Calculated properties

[DFT (r2SCAN)] ordered In0.5Al1.5O3 (R3): wavenumber of the lowest-lying optical phonon at the Brillouin zone centre (negative if imaginary) = 182.5 cm^-1
[SevenNet-l3i5 (machine-learned potential)] SiZrO4 (I-4m2), -2.4% biaxial strain in the (001) plane: wavenumber of the lowest-lying optical phonon at the Brillouin zone centre (negative if imaginary) = 144.5 cm^-1